1. IrAl (space group Pm-3m), chlorine interstitial migration: r2SCAN+rVV10 + harmonic transition-state theory on rescaled r2SCAN geometries and vibrations (remark: not checked against measurements; the real crystal is probably full of vacancies, unlike this ideal one; the small cell strains the interstitial, raising its energy; the small cell strains the saddle, raising its energy; most of the impurity would be trapped at vacancies, so a measured diffusivity would be lower) log10 of the diffusivity in m²/s (100 °C) -15.4, log10 of the diffusivity in m²/s (400 °C) -11.6, log10 of the diffusivity in m²/s (800 °C) -9.8, activation energy of diffusion (Arrhenius slope at 400 °C) 0.64 eV, log10 of the diffusion prefactor D0 in m²/s (400 °C) -6.8
2. Ni3Al (space group Pm-3m), hydrogen interstitial migration, no tunneling: RPBE + harmonic transition-state theory on rescaled r2SCAN geometries and vibrations (remark: not checked against measurements; run without spin, though r2SCAN would give the crystal moments) log10 of the diffusivity in m²/s (100 °C) -20.2, log10 of the diffusivity in m²/s (400 °C) -13.5, log10 of the diffusivity in m²/s (800 °C) -10.5, activation energy of diffusion (Arrhenius slope at 400 °C) 1.11 eV, log10 of the diffusion prefactor D0 in m²/s (400 °C) -5.2
3. Hf (space group P63/mmc), H migration by the interstitial mechanism, no tunneling, in the fastest direction, nearly isotropic: r2SCAN+rVV10 + harmonic transition-state theory on rescaled r2SCAN geometries and vibrations (remark: the same calculation in r2SCAN missed its lab check on activation energies) log10 of the diffusivity in m²/s (100 °C) -12.9, log10 of the diffusivity in m²/s (400 °C) -9.9, log10 of the diffusivity in m²/s (800 °C) -8.5, activation energy of diffusion (Arrhenius slope at 400 °C) 0.50 eV, log10 of the diffusion prefactor D0 in m²/s (400 °C) -6.1
4. NiAl (space group Pm-3m), hydrogen interstitial migration, no tunneling: RPBE + harmonic transition-state theory on rescaled r2SCAN geometries and vibrations (remark: not checked against measurements) log10 of the diffusivity in m²/s (100 °C) -13.1, log10 of the diffusivity in m²/s (400 °C) -10.0, log10 of the diffusivity in m²/s (800 °C) -8.6, activation energy of diffusion (Arrhenius slope at 400 °C) 0.51 eV, log10 of the diffusion prefactor D0 in m²/s (400 °C) -6.2
5. Mo3Al (space group Pm-3n), O migration by the interstitial mechanism: r2SCAN+rVV10 + harmonic transition-state theory on rescaled r2SCAN geometries and vibrations (remark: not checked against measurements) log10 of the diffusivity in m²/s (100 °C) -12.6, log10 of the diffusivity in m²/s (400 °C) -10.0, log10 of the diffusivity in m²/s (800 °C) -8.8, activation energy of diffusion (Arrhenius slope at 400 °C) 0.43 eV, log10 of the diffusion prefactor D0 in m²/s (400 °C) -6.7
6. NbN (space group P-6m2), H migration by the interstitial mechanism, no tunneling, in the fastest direction, along [001]: RPBE + harmonic transition-state theory on rescaled r2SCAN geometries and vibrations (remark: not checked against measurements) log10 of the diffusivity in m²/s (100 °C) -22.3, log10 of the diffusivity in m²/s (400 °C) -14.7, log10 of the diffusivity in m²/s (800 °C) -11.1, activation energy of diffusion (Arrhenius slope at 400 °C) 1.27 eV, log10 of the diffusion prefactor D0 in m²/s (400 °C) -5.2
7. WSi2 (space group I4/mmm), boron interstitial migration, in the slowest direction, within the (001) plane: RPBE + harmonic transition-state theory on rescaled r2SCAN geometries and vibrations (remark: not checked against measurements; most of the impurity would be trapped at vacancies, so a measured diffusivity would be lower) log10 of the diffusivity in m²/s (100 °C) -33.9, log10 of the diffusivity in m²/s (400 °C) -21.5, log10 of the diffusivity in m²/s (800 °C) -15.8, activation energy of diffusion (Arrhenius slope at 400 °C) 2.05 eV, log10 of the diffusion prefactor D0 in m²/s (400 °C) -6.2
8. TiAl (space group P4/mmm), oxygen interstitial migration, in the fastest direction, nearly isotropic: RPBE + harmonic transition-state theory on rescaled r2SCAN geometries and vibrations (remark: not checked against measurements; run without spin, though r2SCAN would give the crystal moments; a lower path may have been missed; reaching this path from the most stable site may cost more) log10 of the diffusivity in m²/s (100 °C) -21.9, log10 of the diffusivity in m²/s (400 °C) -14.8, log10 of the diffusivity in m²/s (800 °C) -11.4, activation energy of diffusion (Arrhenius slope at 400 °C) 1.20 eV, log10 of the diffusion prefactor D0 in m²/s (400 °C) -5.8